Calculated properties

- cubic Al1 Ir1 [No. 221], Sb diffusion by exchange with a vacancy, substitutional on the Ir site, paired with V_Ir: r2SCAN meta-GGA (remark: not checked against measurements; the ideal crystal is unstable in this method; may not be converged with the cell's size) solute–vacancy binding enthalpy at 0 K (positive when the pair is bound) 0.39 eV
- (2×2) fcc-hollow O adlayer (0.25 ML) on Ir(111) with a further 7.9 F per nm² adsorbed, 1.02 nm² surface cell: RPBE//r²SCAN+rVV10 (remark: a rebuilt layer, which a real surface needn't reach; r2SCAN+rVV10 missed its lab check on level shifts) electron work function 7.53 eV, Φ(modified) − Φ(unmodified) 2.10 eV
- wurtzite GaN [P63mc], Cd on Ga's site next to a vacancy of N, charge +1, spin 1/2, about Cs symmetry: DD-PBE0 on HSE06 geometries (remark: this charge is never the stable one) combined contribution of all cadmium atoms to the net spin magnetisation 0.17 electrons, combined contribution of all gallium atoms to the net spin magnetisation 0.45 electrons, combined contribution of all nitrogen atoms to the net spin magnetisation 0.38 electrons
- single Pd adatom on a freestanding 1T-SnSe2 monolayer: r²SCAN+rVV10 + SOC (remark: the adatom has sunk in, nearly as a split interstitial; such values missed their lab check) (+1/0) CTL above the VBM 0.22 eV, donor ionization energy (+1/0) 0.86 eV, ε(+1/0) − E_vac -6.07 eV
- m-HfO2, complex of a Ti-for-Hf substitution and a Lu-for-Hf substitution, charge 0, spin 1/2, about C1 symmetry, nucleus: O with 3 Hf at 2.04 to 2.15 Å, 2.74 Å from the atom with the most spin: HSE06 hybrid DFT isotropic part of the ¹⁷O hyperfine tensor -6.21 MHz, anisotropic ¹⁷O hyperfine coupling constant b (A∥ = a + 2b) -6.29 MHz, quadrupolar coupling constant χ of oxygen-17 0.78 MHz, electric field gradient asymmetry parameter 0.52, net spin within the atom's Voronoi cell 0.035 electrons, net s-electron spin within the atom's projector augmented-wave sphere 0.001 electrons
- clean Al(110) + 8.9 Cl/nm², recoil ejection of AlCl2 from the surface, whole AlCl2 group kicked along the outward surface normal, 2 Al–Cl bonds to the surface, group's Al atom 1.66 Å below the topmost atom, 0.90 nm² cell, 0 K: r2SCAN meta-GGA (remark: this method missed its lab check on differences between elements' cohesive energies) E_removal (neutral AlCl2 to infinite separation, unrelaxed) 3.80 eV
- organosilicate glass (SiCOH) with one methyl group to three Si (modelled as Si30C10O55H30), reaction Si-O + H2S → Si-SH + H-O of one molecule with one Si-O bond, lowest found in a search over such bonds: r²SCAN on r²SCAN+rVV10 geometries (remark: the same calculation in r2SCAN+rVV10 missed its lab check on reaction energies; the glass is a bond-switching model) product-state energy with the free molecule plus empty glass as the zero of energy (negative = more stable) 0.19 eV
- gas-phase dissociative electron attachment e⁻ + SeMePh → SePh⁻ + CH3: PBE0-D3(BJ)//ωB97X-D3(BJ) (remark: not checked against measurements) 0 K thermochemical threshold energy 0.31 eV